amorphous HfO2 with 6.7 OH per nm², reaction Hf(NMe2)4 → HfC8H24N4(H)* (in which the surface's O-H bond parts, with what it took from the surface in brackets; Hf(NMe2)4 = tetrakis(dimethylamido)hafnium) at a full inhibitor layer of imidazole (bound by imidazole + OH* → C3H3N2* + H2O; 3.3 per nm²), less one molecule per cell,, 1.19 nm² cell, gas at 10 Pa by transition-state theory on r2SCAN+rVV10 (remark: not checked against measurements; from a constrained structure, not a true saddle; one patch of a glass that a learned potential made; the product can fall back, so it assumes a further step that takes 1 s; with estimated vibrations) → log10 of the net turnover frequency in s⁻¹ at 150 °C, neglecting competing reactions 2.5, log10 of the net turnover frequency in s⁻¹ at 250 °C, neglecting competing reactions -1.9, log10 of the net turnover frequency in s⁻¹ at 350 °C, neglecting competing reactions -4.9
clean Mo(110), reaction Ru(tmm)(CO)3 → Ru(tmm)(CO)3* (between the inhibitors; Ru(tmm)(CO)3 = tricarbonyl(trimethylenemethane)ruthenium) at a full inhibitor layer of bis(dimethylamino)dimethylsilane (bound by SiMe2(NMe2)2 → SiC6H17N2* + ½ H2; 2.0 per nm²), 1.54 nm² supercell, gas pressure 10 Pa by transition-state theory on rev-vdW-DF2//r2SCAN+rVV10 (remark: not checked against measurements; from a constrained structure, not a true saddle; the inhibitors move aside, over an unknown barrier; the top may be a constrained point on the way into the layer; with estimated vibrations) → log10 of the net turnover frequency in s⁻¹ at 150 °C, neglecting competing reactions -0.3, log10 of the net turnover frequency in s⁻¹ at 250 °C, neglecting competing reactions -0.7, log10 of the net turnover frequency in s⁻¹ at 350 °C, neglecting competing reactions -0.9
hydroxylated h-La₂O₃(0001) with 10.0 OH nm⁻², reaction [C6H6N]* + MoCl5 → Cl* + [C6H6N]MoCl4 at a full inhibitor layer of aniline (bound by aniline + OH* → C6H6N* + H2O; 3.3 per nm²), 1.20 nm² supercell, gas pressure 10 Pa by transition-state theory on HSE06-D3(BJ)//r2SCAN+rVV10 (remark: not checked against measurements; from a constrained structure, not a true saddle; its electronic state is in doubt; other bonds change too; the adsorbed precursor is ionized, so this holds only at about one per cell; the constraint may raise the top; the slab has a lower form; the surface has many forms, and lower ones may exist; with estimated vibrations) → log10 of the net turnover frequency in s⁻¹ at 250 °C, neglecting competing reactions 4.1, log10 of the net turnover frequency in s⁻¹ at 400 °C, neglecting competing reactions 3.3, log10 of the net turnover frequency in s⁻¹ at 550 °C, neglecting competing reactions 2.5
clean W(110), reaction Hf(NMe2)4 → C8H23HfN4* + H* (by C-H scission; Hf(NMe2)4 = tetrakis(dimethylamido)hafnium) at a full inhibitor layer of FC6H4NH2 (bound by FC6H4NH2 → C6H5NF* + ½ H2; 2.7 per nm²), 1.48 nm² supercell, gas pressure 10 Pa by transition-state theory on r2SCAN+rVV10 (remark: not checked against measurements; a product has no bond to the surface, and might desorb; other bonds change too; with estimated vibrations) → log10 of the net turnover frequency in s⁻¹ at 150 °C, neglecting competing reactions 4.1, log10 of the net turnover frequency in s⁻¹ at 250 °C, neglecting competing reactions 4.1, log10 of the net turnover frequency in s⁻¹ at 350 °C, neglecting competing reactions 4.0
β-Si₃N₄(0001) with 6.0 Si-H/nm² and 6.0 NH/nm², reaction N-H* + Ru(EtCp)2 → N-Ru(EtCp)* + EtCpH (Ru(EtCp)2 = bis(ethylcyclopentadienyl)ruthenium), 1.50 nm² supercell, gas pressure 10 Pa by transition-state theory on rev-vdW-DF2//r2SCAN+rVV10 (remark: this method missed its lab check on sticking probabilities; other bonds change too; with estimated vibrations) → log10 of the net turnover frequency in s⁻¹ at 150 °C, neglecting competing reactions -28.3, log10 of the net turnover frequency in s⁻¹ at 250 °C, neglecting competing reactions -23.1, log10 of the net turnover frequency in s⁻¹ at 350 °C, neglecting competing reactions -19.5, log10 of the net turnover frequency in s⁻¹ at 450 °C, neglecting competing reactions -16.9
clean Ru(0001), reaction Ru(EtCp)2 → C14H17Ru* + H* (by C-H scission; Ru(EtCp)2 = bis(ethylcyclopentadienyl)ruthenium) at a full inhibitor layer of phenol (bound by phenol → C6H5O* + ½ H2; 2.5 per nm²), 1.57 nm² supercell, gas pressure 10 Pa by transition-state theory on rev-vdW-DF2//r2SCAN+rVV10 (remark: not checked against measurements; assumes that the H is carried off; the inhibitors move aside, over an unknown barrier; with estimated vibrations) → log10 of the net turnover frequency in s⁻¹ at 150 °C, neglecting competing reactions -19.5, log10 of the net turnover frequency in s⁻¹ at 250 °C, neglecting competing reactions -16.1, log10 of the net turnover frequency in s⁻¹ at 350 °C, neglecting competing reactions -13.7
clean Cu(111), reaction [C6H6N]* + Hf(MeCp)2Me2 → Me* + [C6H6N]Hf(MeCp)2Me (Hf(MeCp)2Me2 = dimethylbis(methylcyclopentadienyl)hafnium) at a full inhibitor layer of aniline (bound by aniline → C6H6N* + ½ H2; 5.4 per nm²), 1.48 nm² supercell, gas pressure 10 Pa by transition-state theory on r2SCAN+rVV10 (remark: not checked against measurements; a surface atom is drawn up, over an unknown barrier; an inhibitor lifts off the surface, over an unknown barrier; an unconfirmed saddle; the separated products may be too high; with estimated vibrations) → log10 of the net turnover frequency in s⁻¹ at 150 °C, neglecting competing reactions -24.1, log10 of the net turnover frequency in s⁻¹ at 250 °C, neglecting competing reactions -19.1, log10 of the net turnover frequency in s⁻¹ at 350 °C, neglecting competing reactions -16.2
clean (100) surface of TiN, reaction C4H4N* + H2 → pyrrole + H* at a full inhibitor layer of pyrrole (bound by pyrrole → C4H4N* + ½ H2; 3.9 per nm²), 1.78 nm² supercell, gas pressure 10 Pa by transition-state theory on rev-vdW-DF2//r2SCAN+rVV10 (remark: r2SCAN+rVV10 missed its lab check on layers' densities and losses; a lower path may exist; includes a rearrangement of the surface) → log10 of the net turnover frequency in s⁻¹ at 150 °C, neglecting competing reactions -7.9, log10 of the net turnover frequency in s⁻¹ at 250 °C, neglecting competing reactions -5.9, log10 of the net turnover frequency in s⁻¹ at 350 °C, neglecting competing reactions -4.6, log10 of the net turnover frequency in s⁻¹ at 450 °C, neglecting competing reactions -3.6